Q: What does PBEsol on HSE06 geometries give for an N vacancy (charge -1; 3.9 Å into the GaN from the interface at the Ga face (0001) of GaN; nearest its centre are Ga at 1.8 Å, Ga at 1.8 Å and Ga at 1.9 Å) in a stack of SiO2 on polar GaN surfaces (remark: atoms' shifts narrowly missed their lab check; one small model of the interface)?
A: The initial-state Ga 2p core-level shift (CLS) in binding energy due to the defect for a single atom at 1.8 Å from its centre (lower in value of 2 inequivalent sites there) is -0.22 eV, the defect-induced Ga 2p BE shift without final-state effects (one atom 1.8 Å from the defect center, higher signed value of the 2 site types there) is -0.11 eV, the initial-state Ga 2p core-level shift (CLS) in binding energy due to the defect for a single atom at 1.9 Å from its centre (lower in value of 2 inequivalent sites there) is -0.35 eV, the defect-induced Ga 2p BE shift without final-state effects (one atom 1.9 Å from the defect center, higher signed value of the 2 site types there) is -0.29 eV, the change in initial-state N 1s binding energy caused by the defect at one atom 2.9 Å from its centre is -0.28 eV and the change in initial-state N 1s binding energy caused by the defect at one atom 3.0 Å from its centre is -0.18 eV.